Calculated properties

Cs2SiCl2F4 (I4/mmm) / r2SCAN+rVV10 / hole mass (harmonic mean over directions) 2.154 m_e
BN (Fmm2), sheet, 2 layers / GLLB-SC / hole mass (harmonic mean over directions) 0.812 m_e
LiSbO2 (P4mm), 2D form, 2 layers / rev-vdW-DF2 / hole mass (harmonic mean over directions) 0.722 m_e
Li2BiSbO6 (R3) / vdW-DF-cx (remark: doubtful) / hole mass (harmonic mean over directions) 3.128 m_e
ZrSn2S6 (C2/m), 2D form, 2 layers / PBE+D3(BJ) / hole mass (harmonic mean over directions) 0.349 m_e
W2MoS5Se (Cm) / GLLB-SC / hole mass (harmonic mean over directions) 0.757 m_e
Ag2AlInW4O16 (P2) / PBEsol / hole mass (harmonic mean over directions) 3.957 m_e / energy of mixing from AgInW2O8 and AgAlW2O8 in the P2/c structure 11.77 meV/atom
Cd3Zn2S3Se2 (R3m) / LDA / hole mass (harmonic mean over directions) 0.251 m_e
1T-SnSe2 (P-3m1), sheet, 2 layers / PBE+D3(BJ) / hole mass (harmonic mean over directions) 0.316 m_e
Ga4Se3S (Cm) / GLLB-SC / hole mass (harmonic mean over directions) 0.396 m_e
B3P2As (I-4m2) / GLLB-SC / hole mass (harmonic mean over directions) 0.269 m_e
NaLi2Rh3O6 (C2/m) / PBEsol (remark: doubtful) / hole mass (harmonic mean over directions) 3.496 m_e